First-principles data

We ran DFT-HSE06 on aluminum iron oxide (AlFeO$_{3}$) (space group #161) (remark: not the ground state; doubtful: it includes the strain energy of another functional's geometry) and found that its formation energy is -2.42 eV/atom.
When Hf7Te (space group Fm-3m) is calculated with MACE-MPA-0 (machine-learned potential), the formation energy is -0.06 eV/atom.
We ran DFT-r2SCAN on lithium aluminum tin selenide (LiAlSnSe$_{4}$) (space group #82) and found that its formation energy is -0.89 eV/atom.
When the Sc-Co-Cu compound Sc$_{3}$CoCu$_{2}$ (space group #123) is calculated with DFT-PBEsol, the formation energy is -0.30 eV/atom.
We ran r²SCAN-L on In$_{2}$Ga$_{5}$P$_{6}$Sb (space group #160) (remark: doubtful: it includes the strain energy of another functional's geometry) and found that its formation energy is -0.37 eV/atom.
When the Ca-Rh compound Ca$_{8}$Rh (space group #225) is calculated with DFT-PBEsol, the formation energy is -0.12 eV/atom.
We ran DFT-HSE06 on Zr2FeAs2 (space group P63/mmc) (remark: doubtful: it includes the strain energy of another functional's geometry) and found that its formation energy is -0.76 eV/atom.
We ran BEEF-vdW on PbBeZn2Te4 (space group P3m1) and found that its formation energy is -0.31 eV/atom.